{"compound": "gaseous MnI2⁻", "system": "quintet, anion of: manganese diiodide", "method": "ωB97X-D3(BJ)", "zero-point energy correction [eV]": 0.034}
{"compound": "amorphous TiO2 with 4.1 OH/nm²", "system": "HfCl4 adsorbed, 1.46 nm² supercell", "method": "rev-vdW-DF2//r2SCAN+rVV10", "remark": "not checked against measurements; one patch of a glass that a learned potential made", "molecular ΔE_ads (negative for binding) [eV]": -1.74}
{"compound": "surface step CH2C(O)CHCCHC* + O* → CHC(O)CHCCHC* + OH* on the (0001) face of ruthenium", "method": "harmonic transition-state theory on optB88-vdW//rev-vdW-DF2", "remark": "the same calculation in rev-vdW-DF2 missed its lab check on barriers", "log10 of the forward reaction rate per site in s⁻¹ at unit coverages and 200 °C": -7.2, "log10 of the forward reaction rate per site in s⁻¹ at unit coverages and 300 °C": -3.6, "log10 of the forward reaction rate per site in s⁻¹ at unit coverages and 400 °C": -1.1, "log10 of the reverse rate constant in s⁻¹ at 300 °C, per site at unit coverages": 4.8}
{"compound": "amorphous SiO2 with 4.1 OH/nm²", "system": "band of the O-H stretch of weakly hydrogen-bonded OH bonded to Si (one mode per cell) at the reacting site after the step O-H* + Si(nPr)Cl3 → O-Si(nPr)Cl2* + HCl, cell area 1.5 nm²", "method": "GGA-PBEsol", "remark": "not checked against measurements; one small patch, and a learned potential made the glass; the product may have lower forms; rough, from few k-points", "IR band intensity per simulation cell (sum over both field directions parallel to the surface) [km/mol]": 1400}
{"compound": "wurtzite AlN with Be on 12.5% of the cation sites and Hf on 12.5% of the cation sites", "system": "stress-free, one quasi-random Al36Be6Hf6N48 cell", "method": "GGA-PBEsol", "remark": "the same calculation in HSE06 missed its lab check", "computed bandgap energy (counting any defect levels) [eV]": 2.41}
{"compound": "corundum (Al2O3)", "system": "Mg-H pair (Mg_Al–H_i), charge -1, spin 1/2, about C3 symmetry, nucleus: Al with 6 O at 1.88 to 1.97 Å and 1 H at 1.91 Å, 1.91 Å from the atom with the most spin", "method": "PBEsol on HSE06 geometries", "remark": "this charge is never the stable one; the isotropic part lacks core polarization", "isotropic component of the aluminum-27 hyperfine interaction [MHz]": -17.1, "b(²⁷Al) = (A∥ − A_iso)/2 [MHz]": 3.42}
{"compound": "hydroxylated monoclinic ZrO2(-111), with 4.5 bridging OH per nm²", "system": "reaction [C4H8O]H* + Hf(NMe2)4 → [C4H8O]Hf(NMe2)3* + HNMe2 (Hf(NMe2)4 = tetrakis(dimethylamido)hafnium) at a full inhibitor layer of butanal (bound by butanal + H* → C4H9O*; 3.0 per nm²), less one molecule per cell,, 1.33 nm² cell, gas at 10 Pa", "method": "transition-state theory on r2SCAN+rVV10", "remark": "not checked against measurements; an unconfirmed saddle; the separated products may be too high; with estimated vibrations", "common logarithm of the net per-site reaction rate in s⁻¹ at 150 °C, competition from other reactions ignored": -0.8, "common logarithm of the net per-site reaction rate in s⁻¹ at 250 °C, competition from other reactions ignored": -0.1, "common logarithm of the net per-site reaction rate in s⁻¹ at 350 °C, competition from other reactions ignored": -1.4}
{"compound": "baddeleyite-type HfO2", "system": "Al-H pair (Al_Hf–H_i), q = -2", "method": "r²SCAN", "atoms-in-molecules (AIM) charge of one oxygen atom 0.4 Å from the defect's center [e]": -1.43, "atoms-in-molecules (AIM) charge of one hafnium atom 1.9 Å from the defect's center [e]": 2.61, "atoms-in-molecules (AIM) charge of one hafnium atom 2.1 Å from the defect's center [e]": 2.61, "atoms-in-molecules (AIM) charge of one oxygen atom 2.2 Å from the defect's center [e]": -1.38, "atoms-in-molecules (AIM) charge of one oxygen atom 2.5 Å from the defect's center [e]": -1.34, "partial charge q from Bader analysis of one O atom 2.8 Å away from the defect center, the lower in signed value of 2 types there [e]": -1.41}